First-principles data

SiH₃SiH adsorbed on the silicon-terminated (021) face of the C49 polymorph of TiSi₂ (a axis shortest, b axis longest)
functional: RPBE//rev-vdW-DF2
remark: the same calculation in rev-vdW-DF2 missed its lab check
E_form using SiH₄ gas and H₂ gas as references: -0.10 eV

clean TiN (100) facet, reaction [C2H5O]* + HfCl4 → Cl* + [C2H5O]HfCl3 at a full inhibitor layer of ethanol (bound by EtOH → C2H5O* + ½ H2; 6.7 per nm²), less one molecule per cell,, 1.78 nm² periodic slab model
functional: optB88-vdW//r2SCAN+rVV10
remark: not checked against measurements; from a constrained structure, not a true saddle; the constraint may raise the top; the products lie above the transition state
saddle-point energy relative to the isolated reactants: -0.20 eV

barium-doped Hf₀.₅Zr₀.₅O₂ in the polar Pca2_1 phase, Ba on 3.12% of cation sites with compensating V_O on 1.56% of O sites, (001) thin film under -2% biaxial strain, one quasirandom Zr₁₆Hf₁₅BaO₆₃ supercell
functional: DFT-PBEsol
remark: not checked against measurements
unit-cell edge length a: 5.157 Å
unit-cell edge b: 4.936 Å
unit-cell parameter c: 5.154 Å

Mn at the [-111] Σ13 (431) symmetric tilt grain boundary in fcc Cu, Cu-site substitution at the site of greatest compression, GB area per solute 0.98 nm²
functional: DFT-r2SCAN
remark: this method missed its lab check
energy of the segregated solute minus that of the solute on a substitutional site in bulk Cu: 0.04 eV

4H-SiC (P63mc), interstitial B, 4H polytype, charge 0, spin 1/2, about Cs symmetry, nucleus: C with 4 Si at 1.86 to 1.89 Å, 2.81 Å from the atom with the most spin, mean of 2 alike
functional: r2SCAN on HSE06 geometries
remark: this charge is never the stable one; in a test radical the isotropic part was over 25% off the all-electron value
A_iso(¹³C): 18.4 MHz
axial component b of the carbon-13 hyperfine tensor (A∥ = a + 2b): 1.71 MHz

gas-phase dissociative ionization e⁻ + SeMe(vinyl) → SeMe⁺ + C2H3 + 2 e⁻
functional: PBE0-D3(BJ)//ωB97X-D3(BJ)
remark: not checked against measurements
minimum energy thermochemically required for the reaction at 0 K: 11.92 eV

gaseous Fe(CO)4(NCMe)⁺, doublet, cation of: (acetonitrile)tetracarbonyliron
functional: ωB97X-D3(BJ)
widest angle at iron between Fe–C and Fe–N bonds: 164 degrees

β-Si₃N₄(0001) terminated with 6.0 NH₂ and 6.0 NH groups per nm², reaction N-SiH2(NEt2)* + NH2 → N-SiH(NEt2)* + NH3 (hydrogen abstraction by a radical; following N-H* + SiH2(NEt2)2 → N-SiH2(NEt2)* + HNEt2; the grafted Si is bonded to one NH of the surface), computational cell spanning 1.50 nm^2
functional: RPBE//r2SCAN+rVV10
remark: not checked against measurements
transition-state energy above the adsorbed reactants: -0.02 eV
ΔETS (vs. separated reactants): -0.09 eV
activation barrier for the reverse reaction, starting from the adsorbed products: 0.97 eV
maximum rise in energy from any state to a later one on the full reaction and desorption profile: 0.09 eV

H_i near the interfaces of Hf₀.₅Zr₀.₅O₂ with a SiO₂ interlayer on Si(001), 0.3 Å into the amorphous SiO2 from interface 4, the lower (001) face of Si against SiO2, bonded to 1 O at charge +1, bonded to 1 Si at charge -1
functional: DFT-HSE06
remark: one site in one model; its depth differs with its charge; this method missed its lab check
spacing of the (q/q−1) and (q+1/q) charge transition levels, U_eff = ε(q/q−1) − ε(q+1/q), at q = 0: -1.55 eV

wurtzite AlN alloyed with B at 4.17% of the cation sites, zero pressure, one Al₄₆B₂N₄₈ SQS, single-domain state
functional: r2SCAN+rVV10
remark: not checked against measurements
C11: 415 GPa
C12: 142 GPa
C13: 110 GPa
C33: 392 GPa
C44: 125 GPa

silicon-I, defect pair of gold on a lattice site and nitrogen on a lattice site, charge -1, spin 1/2, about Cs symmetry, nucleus: Si with 4 Si at 2.36 Å, 5.87 Å from the atom with the most spin, mean of 2 alike
functional: DFT-HSE06
remark: the isotropic part lacks core polarization
²⁹Si isotropic hf coupling (Axx + Ayy + Azz)/3: -11.4 MHz
anisotropic HF interaction constant b for ²⁹Si (defined by A∥ = a + 2b): -1.85 MHz

reduced-density amorphous InGaZnO₄ (ρ = 5.53 g cm⁻³), Ga atom (bonded to 4 O; 2.57 Å from the defect) at an O vacancy holding one H (charge -1; as H on metal; the missing O was bonded to 1 In and 2 Ga; nearest metals Ga at 1.6 Å, In at 2.3 Å, Ga at 2.6 Å, Zn at 3.5 Å and Ga at 3.5 Å)
functional: DFT-r2SCAN
remark: such values missed their lab check; a learned potential made the glass; metals trap two of the electrons, and in HSE06 such forms are almost never as stable as charge +1; includes a lasting rearrangement of the glass; the sign means little, as η is near 1
gallium-71 quadrupolar coupling C_Q: -17.1 MHz
quadrupolar asymmetry parameter ηQ: 0.98

amorphous Al2O3 with 7.2 OH per nm², reaction O-H* + Si2H6 → O-SiH3* + SiH4, 1.11 nm² cell, gas at 10 Pa
functional: transition-state theory on rev-vdW-DF2//r2SCAN+rVV10
remark: this method missed its lab check on sticking probabilities; includes a surface proton's move; one patch of a glass that a learned potential made; other bonds change too; the slab has a lower form
kB T² d ln k/dT for the reaction from the adsorbed state at 250 °C: 0.94 eV
log10 of the rate constant from the adsorbed state in s⁻¹ at 250 °C: 2.6

Ge dangling bond with two Ge and one O back bonds near the Ge(001)/SiO₂ interface, 0.6 Å into the Ge from interface 1, total charge 0, reaction: Ge• + H2O → Ge-OH + H
functional: LC-ωPBE
remark: one path at one site in one model; the bonds that change differ from those named; the released atom ends up bonded, not free; an end point may not be fully relaxed; not checked against measurements
TS energy referenced to the separated reactants, neutral dangling bond and gas-phase H₂O: 1.17 eV
EFS relative to neutral DB + H₂O(g): 0.54 eV

SrPdIn₂ (Cmcm), at the r2SCAN equilibrium geometry, lattice constants ordered a < c < b
functional: HSE06 + Boltzmann transport with a constant mean free path
remark: the same calculation in r2SCAN missed its lab check
nH(295 K) from the magnitude of the mean Hall coefficient: 4.97 ×10²² cm⁻³
carrier Hall mobility normalised to a mean free path of 1 nm at 295 K: 0.678 cm²/(V s)

Ni-terminated δ-Ni₂Si(100) with Br substituted for one Ni atom 4.4 Å below the surface, c > a > b cell setting
functional: rev-vdW-DF2
remark: this method missed its lab check on pure metals; the clean slab may be magnetic; metastable, as a structure with a displaced host atom lies over 1 eV lower
substitution energy with Br referenced to HBr(g) − ½ H₂(g) and Ni to ferromagnetic bulk Ni: 5.14 eV

Mo(110) surface reaction AlH(N(CH₃)₃) → AlH + N(CH₃)₃ (all species adsorbed)
functional: harmonic transition-state theory on optB88-vdW//rev-vdW-DF2
remark: the same calculation in rev-vdW-DF2 missed its lab check on barriers
log10 of the forward rate constant in s⁻¹ at 200 °C: 1.3
log10 of the forward rate constant in s⁻¹ at 300 °C: 3.4
log10 of the forward rate constant in s⁻¹ at 400 °C: 4.9
base-10 logarithm of the per-site reverse rate constant in s⁻¹ at 300 °C and unit coverages: 6.5

the gas-phase ion-pair formation e⁻ + SiH2(thf) → SiH2⁻ + THF⁺ + e⁻, thf: tetrahydrofuran
functional: CCSD(T)//ωB97X-D3(BJ)
remark: not checked against measurements
minimum energy thermochemically required for the reaction at 0 K: 9.27 eV

amorphous Ta₂O₅ with 4.7 OH/nm², reaction O-H* + AlMe3 → O-AlMe2* + CH4 (first ligand exchange), 1.27 nm² simulation cell
functional: r2SCAN+rVV10
remark: this method missed its lab check on barriers; one patch of a glass that a learned potential made
transition-state energy relative to the adsorbed state: 0.24 eV
energy of the transition state above the separated reactants: -1.50 eV
Ea,rev (from adsorbed products): 1.61 eV

gallium zinc oxide (amorphous, 5 Ga per 1 Zn), O atom (neighbours Ga at 1.86 Å (which has 3 O), Ga at 1.86 Å (5 O), Ga at 2.00 Å (6 O); 2.69 Å from the defect) at an O vacancy (charge +1; the missing O was bonded to 3 Ga; nearest metals Ga at 1.7 Å, Ga at 1.9 Å, Ga at 2.1 Å, Ga at 2.8 Å and Zn at 3.1 Å)
functional: LAK on r2SCAN geometries
remark: not checked against measurements; a learned potential made the glass; this form is never the stable one in HSE06
isotropic component of the ¹⁷O hyperfine tensor: -53.9 MHz
principal ¹⁷O hyperfine coupling constant of smallest magnitude: -46.9 MHz
intermediate-magnitude principal component of the oxygen-17 hyperfine interaction: -47.1 MHz
largest-magnitude principal value of the ¹⁷O hyperfine tensor: -67.8 MHz

gas-phase reaction InCl2(NH2) → InCl2 + NH2
functional: ωB97M-V//PBE0-D3(BJ)
remark: not checked against measurements
bond-breaking enthalpy at 298 K: 291.2 kJ mol⁻¹
ΔrG (298 K, 1 bar): 246 kJ mol⁻¹
ΔrG (500 K, 1 bar): 214 kJ mol⁻¹
ΔrG (700 K, 1 bar): 184 kJ mol⁻¹

one S atom on ML h-BN (freestanding, no defects)
functional: transition-state theory on r2SCAN+rVV10
remark: not checked against measurements; bonds of the sheet break open; the atom probably desorbs more easily than it passes; rough, by a factor of ten or more; no tunnelling
log₁₀(k/s⁻¹) for through-sheet barrier crossing from the landing site at 25 °C: -99.9
log10 of the prefactor for crossing the barrier through the sheet in s⁻¹ (from where it lands, 25 °C): 11.8
log₁₀(k/s⁻¹) for through-sheet barrier crossing from the landing site at 400 °C: -37.6
log10 of the prefactor for crossing the barrier through the sheet in s⁻¹ (from where it lands, 400 °C): 11.9

amorphous In-Ga-Zn-O (In:Ga:Zn = 3:2:1), Ga atom (bonded to 4 O; 3.26 Å from the defect) at an O vacancy holding two H (charge 0; as two H on metals; the missing O was bonded to 2 In and 1 Zn; nearest metals In at 2.0 Å, Zn at 2.3 Å, In at 2.4 Å, Ga at 2.8 Å and Ga at 3.4 Å)
functional: HSE06 on r2SCAN geometries
remark: such values missed their lab check; a learned potential made the glass
gallium-71 quadrupolar coupling C_Q: -14.3 MHz

baddeleyite (zirconia), defect pair of a fluorine dopant on an oxygen site and an oxygen vacancy, defect charge +1, O sites with CN = 4 (host O–Zr 2.15–2.27 Å) and CN = 3 (host O–Zr 2.05–2.16 Å)
functional: DFT-r2SCAN
remark: such values missed their lab check
O 1s binding energy shift from the defect-free crystal in the initial-state approximation, for one atom 2.4 Å from the defect centre (lower value of 2 site types at this distance): 0.23 eV
O 1s BE(defective) − BE(pristine), initial state only, single atom, higher-valued of 2 kinds of site at 2.4 Å from the defect centre: 0.30 eV
initial-state shift in O 1s core-electron binding energy (ΔCEBE) from its perfect-crystal value, for a single atom 2.5 Å from the defect center: 0.25 eV
initial-state shift in O 1s core-electron binding energy (ΔCEBE) from its perfect-crystal value, for a single atom 3.0 Å from the defect center: 0.44 eV
initial-state shift in O 1s core-electron binding energy (ΔCEBE) from its perfect-crystal value, for a single atom 3.2 Å from the defect center: 0.21 eV
initial-state shift in O 1s core-electron binding energy (ΔCEBE) from its perfect-crystal value, for a single atom 3.4 Å from the defect center: 0.21 eV

surface decomposition of TiHF₃* to TiF₃* + H* on the Al termination of Al₃Ti(110)
functional: r2SCAN+rVV10//rev-vdW-DF2
remark: this method puts whole depositions too far uphill; may include the slab's own magnetism
reaction energy with each species adsorbed separately: 0.43 eV

Cl on O's site in amorphous In-Zn oxide (In:Zn = 2:1), at an O site originally bonded to Zn at 2.07 Å, Zn at 2.10 Å, In at 2.17 Å, In at 2.32 Å, Fermi level at the conduction band minimum, against ½Cl2 and ½O2
functional: DFT-HSE06
remark: a learned potential made the glass; not checked against measurements; one site in one model; includes a lasting rearrangement of the glass
defect formation energy, q = -1: 3.71 eV

substitutional N on the O site in amorphous Ga-Zn-O (Ga:Zn = 1:2), oxygen position formerly bound to four zinc atoms at 1.90, 1.92, 1.95 and 2.04 Å, Fermi level at the bottom of the conduction band, relative to half a molecule each of N₂ and O₂
functional: HSE06 (relaxed in HSE06)
remark: a learned potential made the glass; not checked against measurements, and a related check on crystals missed; one site in one model
defect formation energy, q = +1: 6.38 eV
defect formation energy, q = 0: 4.82 eV
defect formation energy, q = -1: 3.62 eV

low-density amorphous SiO₂, one Ar atom, bottleneck geometry for a single cell: centre to nearest atom of the empty glass 2.87 Å, ring composition 10 Si and 10 O, shortest guest–glass separation Ar···O 2.97 Å
functional: transition-state theory on r2SCAN+rVV10
remark: not checked against measurements; the glass is a bond-switching model; the top is approximate, as no saddle converged; uncertain by an order of magnitude or more; a real film may be far more permeable
log10 P at 25 °C for that cell (dilute-gas permeability P in mol/(m·s·Pa)): -12.8
log10 P at 200 °C for that cell (dilute-gas permeability P in mol/(m·s·Pa)): -13.1
log10 P at 400 °C for that cell (dilute-gas permeability P in mol/(m·s·Pa)): -13.2
log10 P at 900 °C for that cell (dilute-gas permeability P in mol/(m·s·Pa)): -13.3

the gas-phase reaction GaMe2(NHEt) → GaMe2(NH2) + C2H4
functional: transition-state theory on r2SCAN-D4//PBE0-D3(BJ)
remark: not checked against measurements; a lower saddle may have been missed
log10 of the high-pressure-limit unimolecular rate constant k∞ in s⁻¹ at 200 °C: -17.3
log10 of the high-pressure-limit unimolecular rate constant k∞ in s⁻¹ at 300 °C: -11.9
log10 of the high-pressure-limit unimolecular rate constant k∞ in s⁻¹ at 400 °C: -8.1

gas-phase dissociation Si(vinyl)2⁻ → Si(vinyl)⁻ + C2H3
functional: ωB97M-V//ωB97X-D3(BJ)
remark: not checked against measurements
reaction energy for dissociation at 0 K: 3.59 eV

V_O in a-In-Ga-Zn-O (In:Ga:Zn = 2:3:1), mean of the values at the individual sites
functional: HISS
remark: a learned potential made the glass; leaves out levels buried in the valence band, so may be too shallow; some of its traps are shallow in r2SCAN, and may ionise in a larger cell
position of the filled Kohn-Sham defect state relative to the CBM, q = 0: -2.08 eV

tetragonal (P42/nmc) HfO2 with Al on 6.25% of the cation sites and compensating vacancies on 1.56% of the O sites, clamped to the polar phase's (111) plane at +2% biaxial strain, in its own lowest orientation, one quasi-random Hf30Al2O63 cell
functional: DFT-PBEsol
remark: not checked against measurements; the tetragonal cell is distorted, and is tetragonal only on average
shortest axis of the pseudocubic unit cell: 5.065 Å
second-longest pseudocubic lattice parameter: 5.070 Å
largest pseudocubic lattice parameter: 5.225 Å